First-principles data

| formula | system | theory | remark | relative energy with respect to the wurtzite phase [meV per formula unit] |
|---|---|---|---|---|
| zinc blende AlN with Mg on 25% of the cation sites and Hf on 25% of the cation sites | stress-free, one quasi-random Al24Mg12Hf12N48 cell | LDA | not checked against measurements | 40.5 |